Calculations on Sr2Au3In2 intermetallic in Cmcm with r2SCAN yield an ε_2^inter(0.5 eV) of 75, an ε_2^inter(0.75 eV) of 48, an ε_2^inter(1 eV) of 32, an ε_2^inter(1.25 eV) of 25, an ε_2^inter(1.5 eV) of 20 and an ε_2^inter(2 eV) of 13.
Calculations on NbNi4Ga in C2/m with r2SCAN yield an ε_2^inter(0.5 eV) of 78, an ε_2^inter(0.75 eV) of 49, an ε_2^inter(1 eV) of 35, an ε_2^inter(1.25 eV) of 26, an ε_2^inter(1.5 eV) of 21 and an ε_2^inter(2 eV) of 26.
With r2SCAN, we obtain for Zr2SiAs3 in P-4m2 an ε_2^inter(3 eV) of 20 and an ε_2^inter(5 eV) of 15.
Calculations on VRu2Rh intermetallic in P4/mmm with r2SCAN yield an ε_2^inter(3 eV) of 25 and an ε_2^inter(5 eV) of 7.4.
With r2SCAN, we obtain for IrPt2Zn8 intermetallic in Immm an ε_2^inter(3 eV) of 12 and an ε_2^inter(5 eV) of 8.6.
With r2SCAN, we obtain for the strontium copper silver arsenide Sr2Cu3AgAs4 in P-4m2 an ε_2^inter(0.5 eV) of 48, an ε_2^inter(0.75 eV) of 27, an ε_2^inter(1 eV) of 16, an ε_2^inter(1.25 eV) of 7.5, an ε_2^inter(1.5 eV) of 5.1 and an ε_2^inter(2 eV) of 3.9.
With r2SCAN, we obtain for FeCu4Zn5 intermetallic in P4/mmm an ε_2^inter(3 eV) of 11 and an ε_2^inter(5 eV) of 6.4.
With r2SCAN, we obtain for Sc3Pd2Zn9 intermetallic in Immm an ε_2^inter(3 eV) of 7.8 and an ε_2^inter(5 eV) of 8.3.
Calculations on CoRh3Ga2 intermetallic in P4/mmm with r2SCAN yield an ε_2^inter(3 eV) of 15 and an ε_2^inter(5 eV) of 5.7.
Calculations on the lanthanum palladium antimonide La3Pd2Sb4 in C2/m with r2SCAN+rVV10 yield an ε_2^inter(3 eV) of 12 and an ε_2^inter(5 eV) of 9.1.
Calculations on TiVAl6 in P4/mmm with r2SCAN yield an ε_2^inter(0.5 eV) of 36, an ε_2^inter(0.75 eV) of 24, an ε_2^inter(1 eV) of 18, an ε_2^inter(1.25 eV) of 17, an ε_2^inter(1.5 eV) of 26 and an ε_2^inter(2 eV) of 24.
With r2SCAN+rVV10, we obtain for chromium ditelluride (CrTe2) in Cmce an ε_2^inter(0.5 eV) of 22, an ε_2^inter(0.75 eV) of 18, an ε_2^inter(1 eV) of 13, an ε_2^inter(1.25 eV) of 11, an ε_2^inter(1.5 eV) of 8.6 and an ε_2^inter(2 eV) of 7.9.
Calculations on TaSe in R-3m with r2SCAN+rVV10 yield an ε_2^inter(3 eV) of 14 and an ε_2^inter(5 eV) of 11.
Calculations on Cr4GeSiC2 in P-6m2 with r2SCAN yield an ε_2^inter(0.5 eV) of 40, an ε_2^inter(0.75 eV) of 43, an ε_2^inter(1 eV) of 42, an ε_2^inter(1.25 eV) of 32, an ε_2^inter(1.5 eV) of 24 and an ε_2^inter(2 eV) of 20.
With r2SCAN, we obtain for the hafnium cobalt boride HfCo3B in Pm-3m an ε_2^inter(0.5 eV) of 36, an ε_2^inter(0.75 eV) of 37, an ε_2^inter(1 eV) of 34, an ε_2^inter(1.25 eV) of 27, an ε_2^inter(1.5 eV) of 21 and an ε_2^inter(2 eV) of 19.
With r2SCAN, we obtain for In2Ga17 intermetallic in R-3m an ε_2^inter(0.5 eV) of 329, an ε_2^inter(0.75 eV) of 163, an ε_2^inter(1 eV) of 107, an ε_2^inter(1.25 eV) of 77, an ε_2^inter(1.5 eV) of 50 and an ε_2^inter(2 eV) of 22.
With r2SCAN, we obtain for Ba3Rh2Ga4 in C2/m an ε_2^inter(0.5 eV) of 62, an ε_2^inter(0.75 eV) of 43, an ε_2^inter(1 eV) of 29, an ε_2^inter(1.25 eV) of 23, an ε_2^inter(1.5 eV) of 19 and an ε_2^inter(2 eV) of 14.
Calculations on Y3Zn2Al in P4/mmm with r2SCAN yield an ε_2^inter(3 eV) of 15 and an ε_2^inter(5 eV) of 4.5.
With r2SCAN, we obtain for HfZrAu2Ga2 in P-6m2 an ε_2^inter(3 eV) of 15 and an ε_2^inter(5 eV) of 9.6.
With r2SCAN, we obtain for Ba4Cu3Au in Pmm2 an ε_2^inter(0.5 eV) of 30, an ε_2^inter(0.75 eV) of 33, an ε_2^inter(1 eV) of 28, an ε_2^inter(1.25 eV) of 20, an ε_2^inter(1.5 eV) of 17 and an ε_2^inter(2 eV) of 10.
Calculations on NbPd4Au intermetallic in C2/m with r2SCAN yield an ε_2^inter(0.5 eV) of 82, an ε_2^inter(0.75 eV) of 47, an ε_2^inter(1 eV) of 43, an ε_2^inter(1.25 eV) of 43, an ε_2^inter(1.5 eV) of 38 and an ε_2^inter(2 eV) of 28.
With r2SCAN, we obtain for Cu3SiS4 in Pmn21 an ε_2^inter(3 eV) of 0.11 and an ε_2^inter(5 eV) of 8.8.
With r2SCAN, we obtain for the yttrium gold antimonide YAu4Sb in F-43m an ε_2^inter(3 eV) of 17 and an ε_2^inter(5 eV) of 5.6.
Calculations on Sr4Cu2Zn3 in C2/m with r2SCAN yield an ε_2^inter(0.5 eV) of 73, an ε_2^inter(0.75 eV) of 56, an ε_2^inter(1 eV) of 35, an ε_2^inter(1.25 eV) of 22, an ε_2^inter(1.5 eV) of 17 and an ε_2^inter(2 eV) of 8.8.